Calculations on monoclinic β-Ga2O3 (C2/m) with 4.17% of the Ga atoms replaced by Mn (1.6×10²¹ cm⁻³) (periodic array of neutral dopants, site beside 6 O, at the undoped r2SCAN lattice, site symmetry m, no spin-orbit coupling) with HSE06 on r2SCAN geometries (remark: not checked against measurements; another form is close in energy, and other methods may prefer it) yield a mean energy of the third-lowest minority-spin Mn d level in the conduction band (above the valence band edge) of 7.29 eV, a bottom of the third-lowest minority-spin Mn d level in the conduction band (above the valence band edge) of 7.04 eV, a top of the third-lowest minority-spin Mn d level in the conduction band (above the valence band edge) of 7.40 eV, a filling of the third-lowest minority-spin Mn d level in the conduction band of 0.0 % and a share on Mn of the third-lowest minority-spin Mn d level in the conduction band of 66 %.
With LAK on r2SCAN geometries, we obtain for an O atom (bonded to 3 In and 1 Zn; 3.03 Å from the defect) at an O vacancy holding two H (charge 0; as two H on metals; the missing O was bonded to 3 In and 1 Zn; nearest metals In at 2.1 Å, In at 2.1 Å, Zn at 2.3 Å, In at 2.5 Å and Zn at 2.9 Å) in a-InGaZnO (In:Ga:Zn = 3:1:1) (remark: such values missed their lab check; a learned potential made the glass) a C_Q(¹⁷O) of 2.57 MHz.
Calculations on the Zn_In–Al_In complex in bixbyite In2O3 (space group Ia-3, #206) (charge 0, spin 1/2, on the In site with 6 O at a mean 2.18 Å and the In site with 6 O at a mean 2.19 Å, about C1 symmetry, nucleus: In with 6 O at 2.13 to 2.27 Å, 4.89 Å from the atom with the most spin) with HSE (remark: a lower, rearranged state exists; the isotropic part lacks core polarization) yield a Fermi contact hyperfine parameter a of ¹¹⁵In of -23.1 MHz and a b(¹¹⁵In) (A∥ = a + 2b) of 0.89 MHz.
Calculations on a Ga atom (neighbours O at 1.87, 1.88, 1.94 and 2.08 Å; H at 1.71 Å; nearest metal Zn at 2.90 Å; 1.71 Å from the defect) at an O vacancy holding one H (charge -1; as H on metal; the missing O was bonded to 1 In and 2 Ga; nearest metals In at 1.8 Å, Ga at 1.8 Å, Ga at 2.4 Å, Zn at 2.8 Å and In at 2.9 Å) in a-InGaZnO (In:Ga:Zn = 2:3:1) with r2SCAN ΔSCF (remark: not checked against measurements; a learned potential made the glass; metals trap two of the electrons, and in HSE06 such forms are almost never as stable as charge +1; without the cell's charged background, about 0.2 eV higher per unit of positive charge) yield a Ga 2p binding energy relative to the average for gallium in the defect-free film of -0.37 eV.
With harmonic transition-state theory on rev-vdW-DF2, we obtain for the reaction Ni(CH2CHCH2)(Cp)* → Ni(cyclo[CCHCHCHCH])(CH2CHCH2)* + H* on Ni-terminated δ-Ni2Si(100) (axes b < a < c) precovered with 5.7 CH3 per nm² (1.05 nm² cell) (remark: this method missed its lab check on clean surfaces' barriers; the layer rearranges into a higher form than its reference, and a lower one may exist; the barrier may be too low, as DFT didn't follow the whole path; any barrier to entering the layer is left out; may be too fast, as any rise to the separated fragments isn't counted) a log10(reaction probability per collision from the gas) at 300 °C, site blocking by the layer ignored of -3.9.
With r2SCAN+rVV10, we obtain for the etch step (*N)Si(OH)3 + H2O(g) → *NH + Si(OH)4(g) (H2O breaking the last Si-N back bond, with a neighbouring group of the surface as the proton's relay; once the site has reacted with 2 H2O; the site also has a dative bond to *NH2) on β-Si3N4(10-10) with surface group densities of 4.5 nm⁻² for NH2 and 4.5 nm⁻² for NH (1.32 nm² cell) (remark: other bonds change too) a vacuum-aligned highest occupied level of the product slab, free of gaseous products of -4.77 eV, a lowest unoccupied orbital energy ε_LUMO of the slab relative to E_vac (post-step, any volatile product removed) of -0.77 eV and a change in supercell dipole along the outward surface normal, from the pre-reaction surface to the post-reaction surface free of gaseous products of 0.19 e Å.
Calculations on a neutral Bi atom on P's site in clean GaP(110) surface (1.25 nm² cell) with r2SCAN+rVV10 yield a Bader atomic charge of Bi in layer 1 of -0.15 e, a Bader charge of Bi in the first subsurface layer of -0.36 e, a q(Bi) from Bader partitioning, layer 3 of -0.41 e, a net Bader charge on the Bi atom, fourth atomic layer of -0.39 e and a Bader charge of the Bi atom in the sixth atomic layer of -0.40 e.
Calculations on wurtzite Al0.67Sc0.33N with Si on 8.33% of the cation sites and C on 8.33% of the anion sites (stress-free, one quasi-random Al28Sc16Si4C4N44 cell, lowest unconstrained path found for polarization reversal in 48 formula units) with r2SCAN+rVV10 (remark: not checked against measurements) yield a ferroelectric switching energy barrier of 63.9 meV per formula unit.
With GGA-PBEsol, we obtain for the band of the symmetric Si-Cl stretch of Cl bonded to Si (one mode per cell) at the reacting site after the step O-H* + SiHCl3 → O-SiHCl2* + HCl on amorphous SiO2 surface model (OH coverage = 4.1 nm⁻²) (1.5 nm² cell) (remark: not checked against measurements; one small patch, and a learned potential made the glass; the product may have lower forms; less sure, as it couples to atoms that were held) an absolute IR intensity A per cell (E-field perpendicular to the surface) of 0.0 km/mol.
With rev-vdW-DF2, we obtain for the reaction AlH(iPr-amd)* → AlH* + iPr-amd* on Co(0001) (iPr-amd: N,N'-diisopropylacetamidinate) (remark: this method puts whole depositions too far uphill) a ΔE_rxn (species adsorbed separately) of 0.00 eV.
Calculations on an O atom (bonded to C, and to 2 Mo of the surface) of intact adsorbed COS on pristine molybdenum (110) substrate (coverage 0.89 per nm²) with r2SCAN+rVV10 (remark: partly dissociated, with a bond stretched by over 18%; at best metastable, as a reacted form is lower) yield a r(O-C) of 1.35 Å, a distance from O to the nearest surface Mo atom of 2.13 Å, a maximum O–Mo bond distance to the substrate of 2.28 Å and a vertical offset Δz from the highest non-H atom of the pre-adsorption surface of 1.8 Å.
Calculations on the band of the bend of SiH bonded to three Si (the higher in wavenumber of 2 such; one mode per cell) beside the reacting site before the step SiH3CH3(g) → SiH2CH3* + H* (at two bonded surface atoms (bare Si and bare Si)) on H/Si(110) (H-capped everywhere but the reacting site) (1.3 nm² cell) with rev-vdW-DF2 yield a wave number (harmonic) of 626 1/cm.
With r2SCAN ΔSCF on r2SCAN+rVV10 geometries, we obtain for a surface Zr atom (bonded to 6 O, and to I of the adsorbate; 1.5 Å below the adsorbate-free surface's top heavy atom; one of 2 alike) beside intact adsorbed HfI4 on hydroxylated monoclinic ZrO2 (-111) facet with 4.5 μ-OH groups per nm² (coverage 0.75 per nm²) (remark: its lab check passed, but had no case like this; its calibration, in a metal, may not carry over; a bond of the surface opens; less sure for a transition metal in a compound) a binding energy Eb of the zirconium 3d5/2 level with respect to the vacuum level of the surface without adsorbates (calibrated to one measured line) of 186.18 eV.
Calculations on an In atom (bonded to 6 O at 2.10 to 2.20 Å) in a-InGaZnO (In:Ga:Zn = 1:4:1) (defect-free, quenched sample 3) with r²SCAN (remark: such values missed their lab check, which had only other elements; a learned potential made the glass) yield a quadrupole coupling constant C_Q of ¹¹⁵In of 87 MHz and an electric-field-gradient (EFG) asymmetry η of 0.24.
With optB88-vdW on rev-vdW-DF2 geometries, we obtain for an ordered monolayer of the sulfonic acid C6H6O3S (R-SO3H → RSO3* + ½ H2, R = phenyl) on pristine (111) facet of Ir (5.24 molecules per nm², 2 per cell) (remark: not checked against measurements; noisy by about 0.05 eV) a work function of the bare surface of 5.77 eV.
Calculations on the gas-phase protolysis TaH2(NH2)Cp2 + NH3 → TaH(NH2)2Cp2 + H2 with ωB97M-V//ωB97X-D3(BJ) (remark: this method missed its lab check on activation energies) yield a ΔH‡(298 K) relative to separated reactants on the singlet surface of 122.5 kJ mol⁻¹.
Calculations on a vacancy of O next to interstitial H in HfZrO4 (space group Pc) (on the O site with 2 Hf + 1 Zr neighbours at a mean 2.11 Å, net spin 0 μB at charge +3 and 1 μB at charge +2) with r2SCAN + one-dimensional multiphonon theory with HSE06 coupling (remark: one charge is never the lowest (negative U); the pair isn't bound at some charges; from an extrapolated curve; near or past the s-wave limit, so it only shows fast capture; such values missed their lab check badly, and real capture can be far faster) yield a direct non-radiative multiphonon capture cross-section for electrons at room temperature, defect initially in charge state +3 of 8.6e-14 cm².
With r²SCAN, we obtain for the Ta-P complex formed by replacing two Cu atoms with one Ta and one P in Cu (space group Fm-3m, #225) (108-site supercell, 2.52 Å apart, on lattice sites 2.53 Å apart, sharing 4 host neighbours) a change in total relaxation volume on association of the two defects of 0.3 Å^3, a maximum host-atom displacement of 0.14 Å, a Bader charge on Ta of 1.20 e, a d_min(Ta-Cu) of 2.59 Å, an off-centre shift of tantalum relative to its lattice site of 0.12 Å and a Bader charge on P of -0.66 e.
With PBEsol on HSE06 geometries, we obtain for Si on As's site next to Si on As's site in zinc-blende GaAs (space group F-43m) (charge -1, spin 1/2, about C2v symmetry, nucleus: Si with 4 Ga at 2.38 to 2.44 Å, part of the defect and with the most spin, mean of 2 alike) (remark: probably depends on the cell's size) an atomic spin population (Voronoi partitioning) of 0.096 electrons.
With r2SCAN on r2SCAN+rVV10 geometries, we obtain for intact adsorbed SiMe3(OMe) on clean anatase TiO2(101) (coverage 0.86 per nm²) an adsorbate-induced VL shift vs. the surface before adsorption of -0.97 eV.
With ωB97M-V//ωB97X-D3(BJ), we obtain for the gas-phase dissociation PMe2(tBu) → PMe(tBu) + CH3 (remark: not checked against measurements) a bond cleavage energy at 0 K of 3.17 eV.
Calculations on B on Si's site with added H near the interface of pseudomorphic Si0.75Ge0.25 on Si(001) (7.5 Å into the Si from interface 1) with HSE (remark: one site in one model; not checked against measurements) yield an energy change upon passivation, with atoms supplied by or released as H2 molecules and the Fermi energy at the center of the Si0.75Ge0.25 bandgap (negative when exothermic) of 0.72 eV.
With PBEsol on HSE06 geometries, we obtain for an Ag_Al center in wurtzite AlN (charge 0, spin 1, about C1 symmetry, nucleus: Al with 4 N at 1.87 to 1.89 Å, 1.87 Å from the atom with the most spin, the higher in axial coupling's size of 2 such) a ²⁷Al nuclear quadrupole coupling constant (NQCC) of -2.73 MHz and an atomic spin population (Voronoi partitioning) of 0.005 electrons.
With r2SCAN+rVV10, we obtain for zinc blende ZnO co-doped with 4.17% Li and 4.17% B on the cation sites (stress-free, one quasi-random Zn44Li2B2O48 cell) an effective coordination number of Zn of 3.9, a mean bond length at Zn sites of 1.962 Å, an effective coordination number of B of 4.0, a mean bond length at B sites of 1.514 Å, an effective coordination number of Li of 3.8 and a mean bond length at Li sites of 1.933 Å.
Calculations on an O atom (neighbours Zn at 1.94 Å (which has 5 O), Zn at 1.98 Å (5 O), Zn at 2.01 Å (4 O), In at 2.26 Å (6 O)) in amorphous In-Zn oxide (In:Zn = 1:5) (defect-free, quenched sample 2, 1 eV broadening, energy scale calibrated to ZnO's measured peak) with LAK with a full core hole on r2SCAN geometries (remark: not checked against measurements; a learned potential made the glass) yield an O K-edge absorption cross section at the 1st of 2 peaks of 0.87 Mb and a σ_peak (O K-edge, 2nd of 2 peaks) of 0.89 Mb.
Calculations on the aqueous cleavage of the Si-O bond of Si(OH)3-OCH3 (a cluster model of deposited SiO2) by water (helped by H3PO4) (3 further explicit waters, etchant at 1 mol/L, associative path) with ωB97M-V/SMD//B3LYP-D4 (remark: this method missed its lab check) yield a gas-phase electronic energy component of the Gibbs free energy of activation at 25 °C of -2.7 kJ mol⁻¹, a continuum solvation contribution to the Gibbs energy of activation at 25 °C of 3.3 kJ mol⁻¹, a ZPE contribution to ΔG‡ at 25 °C of 8.6 kJ mol⁻¹, a thermal enthalpy correction to ΔG‡ (excluding ZPE) at 25 °C of -5.4 kJ mol⁻¹ and an entropic component of the activation free energy (−TΔS, 25 °C) of 65.6 kJ mol⁻¹.
With r2SCAN on HSE06 geometries, we obtain for the N_O–Li_Ga complex in β-Ga2O3 (space group C2/m, #12) (charge 0, spin 1/2, on the O site with 3 Ga at a mean 1.91 Å and the Ga site with 6 O at a mean 2.00 Å, about C1 symmetry, nucleus: O with 3 Ga at 1.83 to 1.94 Å, 2.83 Å from the atom with the most spin) (remark: in a test radical the isotropic part was over 25% off the all-electron value) a ¹⁷O isotropic hyperfine coupling constant of -7.30 MHz and an electron–nuclear dipolar coupling constant T for ¹⁷O (A∥ = A_iso + 2T) of -3.67 MHz.
With PBE0-D3(BJ)//ωB97X-D3(BJ), we obtain for the gas-phase ion-pair formation e⁻ + AsH(NEtMe)2 → As(NEtMe)2⁺ + H⁻ + e⁻ (remark: not checked against measurements) a thermodynamic energy threshold E_thr at 0 K of 7.88 eV.
Calculations on the ligand redistribution AlH2(CH3)(g) + SiH4(g) → AlH3(g) + SiH3CH3(g) with CCSD(T)//ωB97X-D3(BJ) (remark: not checked against measurements) yield an enthalpy of reaction at 298 K of 3.9 kJ mol⁻¹.
With GGA-PBEsol, we obtain for Sn_5 cluster supported on a MoSe2 monolayer (lowest form found, unreacted with the surface) (remark: the same calculation in r2SCAN+rVV10 missed its lab check) an energy per atom to break the cluster up completely into isolated adatoms on the surface of 1.70 eV, an E_(N−1) + E1 − EN (adsorbed clusters and isolated adatom) of 2.35 eV and a fragmentation energy, N → 3 + 2 atoms, both fragments adsorbed of 2.68 eV.
Calculations on gaseous Si2F6 (name: hexafluorodisilane) with binary-encounter-Bethe (BEB) theory on G0W0 levels//ωB97X-D3(BJ) (remark: not checked against measurements) yield an electron-impact total ionization cross section (TICS) at 200 eV of 10.0 Å², an electron-impact total ionization cross section (TICS) at 500 eV of 6.63 Å² and an electron-impact total ionization cross section (TICS) at 1000 eV of 4.23 Å².
Calculations on the reaction Sn* + 4 F* + 2 N2H4(g) → Sn vacancy + SnF4(N2H4)2(g) at a top Sn atom (originally bonded to 6 F) on SnF4(001) (1.65 nm² cell) with ωB97M-V//r2SCAN+rVV10 (remark: not checked against measurements) yield a net reaction energy per atom removed of 1.64 eV.